GGA-PBE run on fcc Al, Hg_Al center, 1 out of 27 finished: near-Fermi-level density of states (DOS, window half-width ≈ 0.4 eV) = 0.397 states/eV per atom
HSE06@PBE run on Cs2O(11-20) slab (R-3m, No. 166), 8.5 Å thin film finished: valence band maximum below the vacuum level = 3.14 eV
PBE+D3(BJ) run on tetragonal OSn, two-dimensional (2D) nanosheet, 4L finished: mean nearest-neighbour distance = 2.246 Å, out-of-plane distance between the outermost atoms = 16.66 Å, mean interlayer spacing ⟨d⟩ = 4.771 Å
GGA-PBEsol run on Al3Ni2Pt(1 0 0) slab (Cmmm, No. 65), 4.1 Å thin film finished: surface energy per unit area = 1.69 J m⁻²
PBE+D3(BJ) run on In2SeS (R3m) finished: average electron effective mass = 0.10 m_e
GGA-PBEsol run on CSi3 (P3m1, No. 156) finished: mean atomic volume = 14.4 Å^3/atom
GGA-PBE run on α-cristobalite SiO2 (P41212), (100) surface, 12.7 Å film finished: theoretical band-gap energy = 2.30 eV [observed: bulk SiO2 (amorphous, fused silica): band gap 8.9 eV]
MACE-MPA-0 (machine-learned potential) run on AgCuGa2Se4 (I-4, No. 82), Pd_Cu center, 1 out of 4 finished: substitution energy = 0.54 eV